According to PET-OMat-S (machine-learned potential), NaPt2Se3 (space group R-3m) has a mean atomic volume of 23.8 Å^3/atom. At the PET-OMat-S (machine-learned potential) level, TaNbAsP (space group Imm2) (remark: without LO-TO splitting) shows a highest-frequency Γ mode without LO–TO splitting of 367 cm-1.